First-principles data

- ScAl2Sb3 (space group P-6m2, #187): PET-OMAD-S (machine-learned potential) energy of formation -0.28 eV per atom